DFT results

When an O atom (bonded to 3 In and 1 Ga at 1.84 to 2.36 Å) in amorphous InGaZnO4 (cooled at 270 K/ps) (defect-free, quenched sample 4) is calculated with LAK on r2SCAN geometries (remark: such values missed their lab check; a learned potential made the glass), the quadrupole coupling C_Q of ¹⁷O is 2.40 MHz.